Simulation summary

| compound | space group | functional | lowest optical phonon frequency at Γ (imaginary shown as negative) [1/cm] |
|---|---|---|---|
| HfGa2O5 | Cmcm | SevenNet-l3i5 (machine-learned potential) | 49.26 |